First-principles data

anti-ThCr2Si2-type Er₂BiO₂
functional: TM
electronic DOS in a window of about ±0.2 eV centered on the Fermi energy: 2.086 states/eV per atom
spin polarization near the Fermi level: -93.93 %
largest atomic spin magnetic moment: 2.777 μ_B

V₆Ga₂C (Immm)
functional: r²SCAN
electronic DOS in a window of about ±0.2 eV centered on the Fermi energy: 0.620 states/eV per atom

PtRh2Cu (Cmmm)
functional: r²SCAN
electronic DOS in a window of about ±0.2 eV centered on the Fermi energy: 1.466 states/eV per atom
Fermi-surface average of vF: 3.192 10⁵ m/s

Ta₂Co (I4/mcm)
functional: MS0
remark: doubtful: the average over energy may be far from the value at the Fermi level itself, and can even change the other way
electronic DOS in a window of about ±0.2 eV centered on the Fermi energy: 0.860 states/eV per atom

V2SiMoC4 (P3m1), -1% biaxial strain in the (0001) plane
functional: r²SCAN
electronic DOS in a window of about ±0.2 eV centered on the Fermi energy: 0.471 states/eV per atom
strain energy: 2.215 meV atom⁻¹
direction-averaged in-plane stress σip (positive for tension): -3.183 GPa

CsCl-type CoSi (Pm-3m)
functional: r2SCAN+rVV10
electronic DOS in a window of about ±0.2 eV centered on the Fermi energy: 0.512 states/eV per atom
Fermi-surface average of vF: 2.583 10⁵ m/s
spin polarization near the Fermi level: -66.61 %
largest atomic spin magnetic moment: 0.951 μ_B

VSn2Se4Te2 (C2/m), on the lattice of VPt2Se4Te2
functional: TPSS
electronic DOS in a window of about ±0.2 eV centered on the Fermi energy: 0.555 states/eV per atom
spin polarization near the Fermi level: 28.91 %
largest atomic spin magnetic moment: 1.584 μ_B

SrLaSi2 (Pmc21)
functional: WC
electronic DOS in a window of about ±0.2 eV centered on the Fermi energy: 0.816 states/eV per atom

ScMoSnN (P-6m2)
functional: BEEF-vdW
electronic DOS in a window of about ±0.2 eV centered on the Fermi energy: 0.439 states/eV per atom

Li2IrSb (F-43m)
functional: HSEsol
electronic DOS in a window of about ±0.2 eV centered on the Fermi energy: 0.357 states/eV per atom
Fermi-surface average of vF: 8.761 10⁵ m/s

Li₃Pb (Fm-3m), 3 GPa
functional: PBEsol
electronic DOS in a window of about ±0.2 eV centered on the Fermi energy: 0.293 states/eV per atom
Fermi-surface average of vF: 8.871 10⁵ m/s

TaRh (P4/mmm)
functional: r2SCAN+SOC
electronic DOS in a window of about ±0.2 eV centered on the Fermi energy: 0.720 states/eV per atom

θ-TaN
functional: r²SCAN
electronic DOS in a window of about ±0.2 eV centered on the Fermi energy: 0.028 states/eV per atom

Ru2CuAl3 (P4/mmm)
functional: LDA
electronic DOS in a window of about ±0.2 eV centered on the Fermi energy: 0.348 states/eV per atom

Ge₃Si₂C (I-4m2)
functional: MVS
electronic DOS in a window of about ±0.2 eV centered on the Fermi energy: 0.014 states/eV per atom

Pb₅C₄Ge (I-4m2), +1% (001) biaxial strain
functional: r²SCAN
electronic DOS in a window of about ±0.2 eV centered on the Fermi energy: 0.151 states/eV per atom
strain energy: 1.495 meV atom⁻¹
direction-averaged in-plane stress σip (positive for tension): 1.114 GPa

PdSn (P6₃/mmc)
functional: LDA
electronic DOS in a window of about ±0.2 eV centered on the Fermi energy: 0.449 states/eV per atom
Fermi-surface average of vF: 8.319 10⁵ m/s

RhIn2 (Fm-3m), on the lattice of AuIn2
functional: rSCAN
electronic DOS in a window of about ±0.2 eV centered on the Fermi energy: 0.560 states/eV per atom
Fermi-surface average of vF: 7.982 10⁵ m/s

VMo5 (Cmmm)
functional: optB88-vdW
electronic DOS in a window of about ±0.2 eV centered on the Fermi energy: 0.560 states/eV per atom

TaPt₂SSe₅ (P3m1), +1.6% (0001) biaxial strain
functional: HSE12+SOC
electronic DOS in a window of about ±0.2 eV centered on the Fermi energy: 0.201 states/eV per atom

TaNbWMo (F-43m)
functional: r²SCAN
electronic DOS in a window of about ±0.2 eV centered on the Fermi energy: 0.638 states/eV per atom
Fermi-surface average of vF: 7.391 10⁵ m/s
isotropically averaged Drude plasma energy: 8.030 eV
(ρλ)_avg over directions: 6.901 10⁻¹⁶ Ω m²

La₃SnO (Pm-3m), biaxially strained by +1.6% in the (001) plane, cell otherwise fixed
functional: WC
electronic DOS in a window of about ±0.2 eV centered on the Fermi energy: 1.068 states/eV per atom

Au₄AgIn (C2/m), +1.6% strain along [001], no Poisson relaxation
functional: LDA
electronic DOS in a window of about ±0.2 eV centered on the Fermi energy: 0.307 states/eV per atom
strain energy: 2.935 meV atom⁻¹
uniaxial stress (tension positive): 3.159 GPa

DyRuSi₃ (I4mm)
functional: LDA+U
remark: doubtful
electronic DOS in a window of about ±0.2 eV centered on the Fermi energy: 0.379 states/eV per atom

Mo₂Rh₃Ag₃ (Amm2)
functional: r²SCAN
electronic DOS in a window of about ±0.2 eV centered on the Fermi energy: 0.877 states/eV per atom

delta-AuSn, uniaxial [11-20] strain of +0.5%
functional: LDA
electronic DOS in a window of about ±0.2 eV centered on the Fermi energy: 0.329 states/eV per atom
Fermi-surface average of vF: 11.40 10⁵ m/s

SrAgIn₂Sn (I4mm)
functional: r²SCAN
electronic DOS in a window of about ±0.2 eV centered on the Fermi energy: 0.209 states/eV per atom
isotropically averaged Drude plasma energy: 4.076 eV
free-carrier plasma energy in the ab plane: 4.776 eV
c-axis Drude plasma frequency: 2.056 eV
(ρλ)_avg over directions: 29.23 10⁻¹⁶ Ω m²
bulk resistivity × MFP, basal plane: 21.56 10⁻¹⁶ Ω m²

RhPtNiAl₃ (P3m1), -4.5% (0001) biaxial strain
functional: PBEsol
electronic DOS in a window of about ±0.2 eV centered on the Fermi energy: 0.501 states/eV per atom
isotropically averaged Drude plasma energy: 6.066 eV
free-carrier plasma energy in the ab plane: 6.027 eV
c-axis Drude plasma frequency: 6.144 eV
(ρλ)_avg over directions: 8.969 10⁻¹⁶ Ω m²
bulk resistivity × MFP, basal plane: 9.345 10⁻¹⁶ Ω m²

Sc3NiCu2 (Cmmm), +1.5% biaxial strain in the (001) plane
functional: LDA
electronic DOS in a window of about ±0.2 eV centered on the Fermi energy: 0.722 states/eV per atom

Ir₂InGa (P4/mmm)
functional: LDA (VWN)
electronic DOS in a window of about ±0.2 eV centered on the Fermi energy: 0.323 states/eV per atom

TaW₄N₅ (Amm2)
functional: r²SCAN
electronic DOS in a window of about ±0.2 eV centered on the Fermi energy: 0.433 states/eV per atom

Ni₂CuSn (I4/mmm), -1% (001) biaxial strain
functional: SCAN+rVV10
electronic DOS in a window of about ±0.2 eV centered on the Fermi energy: 0.470 states/eV per atom
Fermi-surface average of vF: 5.756 10⁵ m/s
strain energy: 1.588 meV atom⁻¹
direction-averaged in-plane stress σip (positive for tension): -2.215 GPa